{"compound": "H/W(110) with 10.6 H atoms nm⁻² adsorbed on the originally clean surface", "system": "0.85 nm² slab cell", "method": "r2SCAN+rVV10", "remark": "from a provisional projection", "⟨ICOHP⟩ of H–W bonds, added H bound to 3 W [eV]": -1.66, "average covalent bond order ICOBI between H and W for newly added H bonded to 3 W": 0.22}